Calculated properties

r2SCAN meta-GGA gives Mg on Zn's site next to a vacancy of In in InGaZnO4 (P2/m) (an ordered alloy) (remark: Mg_Zn–v_In(-2) can rearrange into a lower defect; Mg_Zn–v_In(-3) can rearrange into a lower defect; Mg_Zn–v_In can rearrange into a lower defect) a (−2/−3) defect level above the top of the valence band of 0.65 eV. DD-RSH-CAM predicts that N on O's site in BaGa2Si2O8 (C2/c) (site 8f at 0.14 0.12 0.73) has a (+1/0) defect level above the top of the valence band of 3.37 eV, a (+1/0) defect level below the bottom of the conduction band of 5.23 eV, a (0/−1) defect level above the top of the valence band of 5.33 eV and a (0/−1) defect level below the bottom of the conduction band of 3.27 eV. HSE06 hybrid DFT predicts that Si on Ga's site in luzonite Ga3AlAs4 (P-43m) has a (+1/0) defect level above the top of the valence band of 1.66 eV and a (+1/0) defect level below the bottom of the conduction band of 0.00 eV. DD-RSH-CAM predicts that a Te-site vacancy in ordered AgGaTe0.5S1.5 (C2, no. 5) has a (+2/0) defect level above the top of the valence band of 1.26 eV, a (+2/0) defect level below the bottom of the conduction band of 1.07 eV, a (0/−1) defect level above the top of the valence band of 1.50 eV, a (0/−1) defect level below the bottom of the conduction band of 0.83 eV, a (−1/−2) defect level above the top of the valence band of 1.96 eV and a (−1/−2) defect level below the bottom of the conduction band of 0.36 eV. HSE06 hybrid DFT predicts that Si vacancy in Cu2ZnSiSe2S2 (C2) has a (+2/+1) defect level above the top of the valence band of 0.38 eV, a (+2/+1) defect level below the bottom of the conduction band of 1.68 eV, a (+1/−1) defect level above the top of the valence band of 0.59 eV, a (+1/−1) defect level below the bottom of the conduction band of 1.47 eV, a (−3/−4) defect level above the top of the valence band of 1.92 eV and a (−3/−4) defect level below the bottom of the conduction band of 0.14 eV. r2SCAN with HSE06 band edges gives Fe on the Ti site in CaTiSiO5 (C2/c, no. 15) (remark: further charges may be stable) a (+1/0) defect level above the top of the valence band of 1.48 eV, a (+1/0) defect level below the bottom of the conduction band of 3.21 eV, a (0/−1) defect level above the top of the valence band of 2.30 eV, a (0/−1) defect level below the bottom of the conduction band of 2.39 eV, a (−1/−2) defect level above the top of the valence band of 4.18 eV and a (−1/−2) defect level below the bottom of the conduction band of 0.50 eV. DD-RSH-CAM gives an I-site vacancy in Cs2TeI6 (Fm-3m, no. 225) a (+1/0) defect level above the top of the valence band of 1.16 eV, a (+1/0) defect level below the bottom of the conduction band of 1.10 eV, a (0/−1) defect level above the top of the valence band of 1.80 eV and a (0/−1) defect level below the bottom of the conduction band of 0.46 eV. r2SCAN+rVV10 with HSE06 band edges gives an As-site vacancy in chalcopyrite In0.5Ga0.5As (remark: further charges may be stable) a (+1/−1) defect level above the top of the valence band of 0.83 eV and a (+1/−1) defect level below the bottom of the conduction band of 0.03 eV. HSE06 hybrid DFT gives Pb on Bi's site in TlBiTe2 (R-3m) a (0/−1) defect level above the top of the valence band of 0.00 eV and a (0/−1) defect level below the bottom of the conduction band of 0.67 eV. DD-RSH-CAM predicts that O vacancy in BeSeO3·H2O (P212121) (site 4a at 0.23 0.42 0.14) (remark: further charges may be stable) has a (+2/0) defect level above the top of the valence band of 4.01 eV and a (+2/0) defect level below the bottom of the conduction band of 4.89 eV. r2SCAN with HSE06 band edges predicts that a Sr-site vacancy in Sr2CuO2Br (R-3m, no. 166) has a (0/−1) defect level above the top of the valence band of 1.43 eV, a (0/−1) defect level below the bottom of the conduction band of 2.75 eV, a (−1/−2) defect level above the top of the valence band of 1.97 eV and a (−1/−2) defect level below the bottom of the conduction band of 2.22 eV. r2SCAN+rVV10 with HSE06 band edges gives a Mg-site vacancy in Cu2MgGeTe4 (I-42m, no. 121) (remark: further charges may be stable) a (0/−1) defect level above the top of the valence band of 0.05 eV, a (0/−1) defect level below the bottom of the conduction band of 0.83 eV, a (−1/−2) defect level above the top of the valence band of 0.18 eV and a (−1/−2) defect level below the bottom of the conduction band of 0.70 eV. HSE06 hybrid DFT predicts that Te on the As site in Ti2RhIrAs2 (Pm, no. 6) (1a position with (x, y, z) = (0.37, 0, 0.12)) (remark: further charges may be stable) has a (+1/0) defect level above the top of the valence band of 1.61 eV and a (+1/0) defect level below the bottom of the conduction band of 0.11 eV. r2SCAN with HSE06 band edges gives a F-site vacancy in K5Y2Si4O13F (P21/m, no. 11) (remark: further charges may be stable) a (+1/0) defect level above the top of the valence band of 4.16 eV, a (+1/0) defect level below the bottom of the conduction band of 2.02 eV, a (0/−1) defect level above the top of the valence band of 5.66 eV and a (0/−1) defect level below the bottom of the conduction band of 0.52 eV. DD-RSH-CAM predicts that a Nb-on-Te antisite in Ba4Nb2TeO12 (R3m, no. 160) has a (+1/−1) defect level above the top of the valence band of 1.80 eV and a (+1/−1) defect level below the bottom of the conduction band of 3.87 eV. r2SCAN with HSE06 band edges predicts that interstitial O in monoclinic ZrO2 (P21/c) has a (+2/+1) defect level above the top of the valence band of 0.83 eV, a (+1/0) defect level above the top of the valence band of 0.99 eV, a (+1/0) defect level below the bottom of the conduction band of 4.22 eV, a (0/−2) defect level above the top of the valence band of 2.34 eV and a (0/−2) defect level below the bottom of the conduction band of 2.87 eV. r2SCAN+rVV10 with HSE06 band edges predicts that a Pb-site vacancy in PbSnTe2 (P4/mmm, no. 123) (remark: Its formation energy is below zero at every Fermi level, so either the crystal takes up this defect in bulk, or a competing phase that would limit it isn't listed) has a (0/−1) defect level above the top of the valence band of 0.00 eV, a (0/−1) defect level below the bottom of the conduction band of 0.28 eV, a (−1/−2) defect level above the top of the valence band of 0.00 eV and a (−1/−2) defect level below the bottom of the conduction band of 0.28 eV. DD-RSH-CAM gives a H interstitial defect in AgCu2PS4 (I-42m, no. 121) a (+1/−1) defect level above the top of the valence band of 1.57 eV and a (+1/−1) defect level below the bottom of the conduction band of 1.37 eV. HSE06 hybrid DFT predicts that Y on the Hf site paired with Al on the Si site in hafnon (HfSiO4) (remark: the host may rearrange around Al_Si–Y_Hf(+1)) has a (+1/−1) defect level above the top of the valence band of 0.47 eV and a (+1/−1) defect level below the bottom of the conduction band of 6.77 eV. DD-RSH-CAM gives the Ca self-interstitial in ordered Sr0.5Ca1.5Ge (Pmc21, no. 26) (remark: further charges may be stable) a (+2/+1) defect level above the top of the valence band of 0.73 eV, a (+2/+1) defect level below the bottom of the conduction band of 0.03 eV, a (+1/0) defect level above the top of the valence band of 0.76 eV and a (+1/0) defect level below the bottom of the conduction band of 0.00 eV. HSE06 hybrid DFT predicts that an O interstitial defect paired with a C-on-Si antisite in 4H-SiC (remark: C_Si–O_i can rearrange into a lower defect; at or just beyond a band edge in HSE06) has a (0/−2) defect level above the top of the valence band of 3.21 eV and a (0/−2) defect level below the bottom of the conduction band of -0.07 eV. r2SCAN with HSE06 band edges gives In vacancy in Cu2InAlSe4 (I-42m) (remark: further charges may be stable) a (+1/−1) defect level above the top of the valence band of 0.10 eV, a (+1/−1) defect level below the bottom of the conduction band of 1.07 eV, a (−1/−2) defect level above the top of the valence band of 0.40 eV, a (−1/−2) defect level below the bottom of the conduction band of 0.78 eV, a (−2/−3) defect level above the top of the valence band of 0.83 eV and a (−2/−3) defect level below the bottom of the conduction band of 0.35 eV. r2SCAN with HSE06 band edges gives Nb on the W site in Sr2CaWO6 (I4/m, no. 87) (remark: The perfect crystal gains by a distortion that a defect or a carrier set off in another calculation, so it is probably unstable at 0 K, and these numbers are for the undistorted form) a (+1/0) defect level above the top of the valence band of 1.27 eV, a (+1/0) defect level below the bottom of the conduction band of 3.26 eV, a (0/−1) defect level above the top of the valence band of 1.43 eV and a (0/−1) defect level below the bottom of the conduction band of 3.10 eV. DD-RSH-CAM gives P on S's site in Th2S5 (Pbcn) (site 8d at 0.1 0.4 0.15) a (0/−1) defect level above the top of the valence band of 0.60 eV and a (0/−1) defect level below the bottom of the conduction band of 2.21 eV. DD-RSH-CAM gives a H interstitial defect in HgBeS2 (Pna21, no. 33) a (+1/−1) defect level above the top of the valence band of 2.55 eV and a (+1/−1) defect level below the bottom of the conduction band of 0.40 eV. HSE06 hybrid DFT gives a N-site vacancy in Ba3Ir(CN)3 (P63/m, no. 176) a (+1/0) defect level above the top of the valence band of 0.68 eV, a (+1/0) defect level below the bottom of the conduction band of 0.46 eV, a (0/−1) defect level above the top of the valence band of 0.94 eV and a (0/−1) defect level below the bottom of the conduction band of 0.19 eV. r2SCAN with HSE06 band edges gives a H interstitial defect in cubic Hf3N4 a (+1/0) defect level above the top of the valence band of 1.94 eV and a (+1/0) defect level below the bottom of the conduction band of 0.00 eV. DD-RSH-CAM gives interstitial Li in 2H-WS2 (P63/mmc) a (+1/0) defect level above the top of the valence band of 1.54 eV and a (+1/0) defect level below the bottom of the conduction band of 0.08 eV. HSE06 hybrid DFT predicts that Zn vacancy in BaZn2Si2O7 (Cmcm) (remark: further charges may be stable) has a (+2/0) defect level above the top of the valence band of 0.59 eV, a (+2/0) defect level below the bottom of the conduction band of 4.68 eV, a (0/−1) defect level above the top of the valence band of 0.96 eV, a (0/−1) defect level below the bottom of the conduction band of 4.31 eV, a (−1/−2) defect level above the top of the valence band of 1.45 eV and a (−1/−2) defect level below the bottom of the conduction band of 3.82 eV. HSE06 hybrid DFT gives the Ti self-interstitial in Lu2Ti4O11 (C2/c, no. 15) a (0/−1) defect level above the top of the valence band of 4.26 eV and a (0/−1) defect level below the bottom of the conduction band of 0.54 eV. r2SCAN with HSE06 band edges predicts that interstitial H in calcite-type InBO3 (R-3c) has a (+1/−1) defect level above the top of the valence band of 4.01 eV and a (+1/−1) defect level below the bottom of the conduction band of 0.69 eV. r2SCAN meta-GGA predicts that an oxygen divacancy in low quartz (SiO2) has a (0/−1) defect level above the top of the valence band of 6.37 eV.